Calculated properties

[r²SCAN+rVV10] PdIn32As7P24 [Cm]: magnetic moment per atom = 0.00 Bohr magnetons per atom
[r2SCAN meta-GGA] Ge₂MgTb₂(211) slab [P4/mbm]: workfunction = 3.56 eV
[r²SCAN+U] CuLi₂O₂ [Immm]: crystallographic density Dx = 3.74 g/cm3, energy above the convex hull of competing phases = -48 meV/atom; vs expt.: density 3.68 g/cm³ (single crystal, X-ray diffraction)
[r2SCAN meta-GGA] IrV₅ [Cmmm]: atomic volume = 13.2 A^3/atom
[r2SCAN meta-GGA] CuGaTi₂(211) slab [P4/mmm]: workfunction = 3.97 eV
[r2SCAN meta-GGA] Ho₂InRh₃ [P-3m1]: crystallographic density Dx = 11.40 g/cm3, energy above the convex hull of competing phases = 18 meV/atom, Fermi-level density of states = 0.31 per eV per atom
[r²SCAN+rVV10] MgO₃Zr [R-3]: crystallographic density Dx = 4.72 g/cm3, energy above the convex hull of competing phases = 79 meV/atom, cohesive energy per atom = 6.68 eV/atom
[r2SCAN meta-GGA] Ba7ZrTa8O16N8 [Pm]: magnetic moment per atom = 0.00 Bohr magnetons per atom
[a search for surface states (r²SCAN)] AsCdP [I2₁2₁2₁] (remark: may differ on a face or cut of like energy): calculated in-gap extent of unoccupied surface states below the bulk CBM = 0.28 eV, calculated extent of occupied surface states into the band gap = 0.24 eV, calculated portion of the bandgap spanned by surface states = 0.51 eV
[r2SCAN meta-GGA] BeHf₆N₄ [Cmcm]: atomic volume = 13.2 A^3/atom
[r2SCAN meta-GGA] AsO₄Tl₃ [P6₃]: incompressibility = 11 GPa
[r2SCAN meta-GGA] Al₂Ba₆O₁₀ [I4/m]: atomic volume = 17.5 A^3/atom
[r2SCAN meta-GGA] CsFe4As2 [R-3m]: crystallographic density Dx = 6.11 g/cm3, energy above the convex hull of competing phases = 59 meV/atom, cohesive energy per atom = 3.81 eV/atom, Fermi-level density of states = 0.35 per eV per atom
[r²SCAN+rVV10] Sc2Al3 [Fdd2], (120) surface: workfunction = 4.18 eV
[r2SCAN meta-GGA] CuGa₂Pt₂Tb(201) slab [Cmmm]: surface formation energy = 1.31 J/m^2
[the study of a defect in DD-RSH-CAM (with r²SCAN+rVV10's lattice and size correction)] As₄Se₃ [Pnma], Hᵢ defect: DD-RSH-CAM donor ionization energy = 1.30 eV, DD-RSH-CAM acceptor ionisation energy of the defect, measured from the valence band edge = 1.73 eV, DD-RSH-CAM depth of the defect's deepest level from the nearer band edge = 1.26 eV, H⁺ interstitial formation energy for EF at the top of the valence band (DD-RSH-CAM, chemical potential set by H₂ gas) = 0.45 eV